Fe-Co-Zn compound FeCo₂Zn [Fm-3m, No. 225], (311)-oriented surface by r2SCAN -> γ_surf 2.2 J m⁻²
hafnium niobium rhenium boride HfNb₃Re₂B₄ [Amm2, No. 38], (011)-oriented surface by r2SCAN -> γ_surf 3.5 J m⁻²